First-principles data

1. a-Ga-Zn-O (cation ratio Ga:Zn = 5:1), O atom (neighbours Ga at 1.89 Å (which has 4 O), Ga at 1.90 Å (4 O), Ga at 2.02 Å (5 O), Ga at 2.05 Å (5 O); 3.69 Å from the defect) at an O vacancy (charge +2; the missing O was bonded to 3 Ga; nearest metals Ga at 1.8 Å, Ga at 1.9 Å, Ga at 2.6 Å, Ga at 3.2 Å and Ga at 3.3 Å), 1 eV broadening applied, energy calibrant: measured ZnO peak: r²SCAN with half a core hole (remark: such values missed their lab check; a learned potential made the glass; includes a lasting rearrangement of the glass) photon energy at which the O K-edge absorption cross section first reaches 0.25 Mb 533.62 eV, normalized first moment of the O K-edge XAS spectrum over 528–548 eV 539.39 eV, photon energy at the only peak of the oxygen K-edge X-ray absorption spectrum 536.4 eV